{"formula": "monoclinic hafnium(IV) oxide", "case": "Co interstitial (Coᵢ), charge -1, atom: O with 4 Hf at 2.09 to 2.35 Å, 2.9 Å from the defect", "xc": "r2SCAN", "QTAIM atomic charge of O in the ground state [e]": -1.35, "change in O Bader charge relative to the perfect crystal [e]": 0.00}
{"formula": "hydroxylated α-cristobalite SiO₂(101) (single silanols, 4.9 OH/nm²)", "case": "O atom (in C6H16O4V; bonded to C and V; accepting an H bond from O; one of 2 alike) of the adsorbed product of the step O-VO(OiPr)2* + H2O → O-V(OH)2(OiPr)2* (earlier: VO(OiPr)3 binds at O-H and loses OiPr as iPrOH), coverage 0.61 per nm²", "xc": "r2SCAN on r2SCAN+rVV10 geometries", "remark": "the product may have lower forms", "atoms-in-molecules (AIM) charge on O in the ground state [e]": -1.03, "Bader charge of O with the core hole (hole charge included) [e]": -0.67, "extra electrons in the adsorbate's Bader volumes with the core hole relative to the ground state (overestimate of charge transfer)": 0.19, "difference between the highest and lowest initial-state O 1s shifts of like atoms [eV]": 0.11}